| formula | symmetry | case | theory | remark | result |
|---|---|---|---|---|---|
| monoclinic HfO2 | P21/c | C on O's site next to Nb on Hf's site, charge -2, spin 1/2, on the O site with 4 Hf at a mean 2.20 Å, about C1 symmetry, nucleus: O with 3 Hf at 2.12 to 2.14 Å and 1 Nb at 2.36 Å, 2.36 Å from the atom with the most spin | DD-PBE0 on HSE06 geometries | - | isotropic hyperfine interaction with the oxygen-17 nucleus -6.71 MHz; A_dip(¹⁷O) (A∥ = A_iso + 2A_dip) -2.11 MHz; nuclear quadrupole coupling constant of ¹⁷O -0.67 MHz; Voronoi atomic spin population ρ 0.018 electrons |
| quartz (silica) | P3221, #154 | Hf_Si–N_O center, charge +2, spin 1/2, about C1 symmetry, nucleus: O with 2 Si at 1.58 to 1.64 Å, 2.76 Å from the atom with the most spin | PBEsol on HSE06 geometries | - | isotropic hyperfine interaction with the oxygen-17 nucleus -3.47 MHz; A_dip(¹⁷O) (A∥ = A_iso + 2A_dip) -5.04 MHz; nuclear quadrupole coupling constant of ¹⁷O -5.07 MHz; Voronoi atomic spin population ρ 0.028 electrons |
| magnesium oxide | - | Cd_Mg center, charge +1, spin 1/2, about D2h symmetry, nucleus: O with 6 Mg at 2.07 to 2.12 Å, 2.94 Å from the atom with the most spin, mean of 4 alike | PBEsol on HSE06 geometries | - | isotropic hyperfine interaction with the oxygen-17 nucleus -0.42 MHz; A_dip(¹⁷O) (A∥ = A_iso + 2A_dip) -1.86 MHz; nuclear quadrupole coupling constant of ¹⁷O 0.14 MHz; Voronoi atomic spin population ρ 0.011 electrons |
| monoclinic zirconia | P21/c, #14 | Ge_Zr–La_Zr center, charge 0, spin 1/2, about C1 symmetry, nucleus: O with 3 Zr at 2.05 to 2.17 Å, 2.7 Å from the atom with the most spin | HSE | a lower, rearranged state exists | isotropic hyperfine interaction with the oxygen-17 nucleus -3.10 MHz; A_dip(¹⁷O) (A∥ = A_iso + 2A_dip) -3.25 MHz; nuclear quadrupole coupling constant of ¹⁷O -0.63 MHz; asymmetry parameter of the electric-field-gradient (EFG) tensor 0.89; Voronoi atomic spin population ρ 0.017 electrons; local s-channel spin population (PAW-sphere projection) 0.001 electrons |
| ordered Hf0.5Zr0.5O2 | Pc, #7 | W_Hf–V_O center, polar orthorhombic phase, Hf and Zr in alternate (001) planes, charge +3, spin 1/2, on the O site with 2 Hf and 2 Zr at a mean 2.19 Å, about C1 symmetry, nucleus: O with 1 W at 2.07 Å, 1 Hf at 2.23 Å and 2 Zr at 2.26 to 2.52 Å, 2.07 Å from the atom with the most spin | HSE | - | isotropic hyperfine interaction with the oxygen-17 nucleus -1.09 MHz; A_dip(¹⁷O) (A∥ = A_iso + 2A_dip) -7.24 MHz; nuclear quadrupole coupling constant of ¹⁷O 1.45 MHz; asymmetry parameter of the electric-field-gradient (EFG) tensor 0.87; Voronoi atomic spin population ρ 0.058 electrons; p-orbital spin population in the atom's PAW sphere 0.021 electrons |
| zircon (ZrSiO4) | - | La_Zr–La_Zr center, charge -1, spin 1/2, about Cs symmetry, nucleus: O with 1 Si at 1.60 Å, 1 Zr at 2.14 Å and 1 La at 2.53 Å, 2.44 Å from the atom with the most spin | HSE | - | isotropic hyperfine interaction with the oxygen-17 nucleus -13.2 MHz; A_dip(¹⁷O) (A∥ = A_iso + 2A_dip) -31.9 MHz; nuclear quadrupole coupling constant of ¹⁷O 4.03 MHz; asymmetry parameter of the electric-field-gradient (EFG) tensor 0.79; Voronoi atomic spin population ρ 0.186 electrons; local s-channel spin population (PAW-sphere projection) 0.003 electrons |
| alpha-alumina | R-3c, #167 | Ga_Al–O_i center, charge +1, spin 1/2, about C1 symmetry, nucleus: O with 1 O at 1.32 Å and 1 Al at 1.77 Å, part of the defect and with the most spin | DD-PBE0 on HSE06 geometries | - | isotropic hyperfine interaction with the oxygen-17 nucleus -47.8 MHz; A_dip(¹⁷O) (A∥ = A_iso + 2A_dip) -103 MHz; nuclear quadrupole coupling constant of ¹⁷O 16.2 MHz; Voronoi atomic spin population ρ 0.557 electrons |
| hexagonal lanthanum oxide | P-3m1, #164 | Sr_La–Y_La center, charge 0, spin 1/2, about C1 symmetry, nucleus: O with 1 Y at 2.42 Å, 1 O at 2.49 Å, 3 La at 2.66 to 2.93 Å and 1 Sr at 2.72 Å, with the most spin | r²SCAN on HSE06 geometries | a lower, rearranged state exists; in a test radical the isotropic part was over 25% off the all-electron value | isotropic hyperfine interaction with the oxygen-17 nucleus -74.9 MHz; A_dip(¹⁷O) (A∥ = A_iso + 2A_dip) -81.9 MHz |